{"compound": "MoAl", "space_group": "Fd-3m", "system": "(001) surface, 9.3 Å film", "method": "r²SCAN", "work function [eV]": 4.0}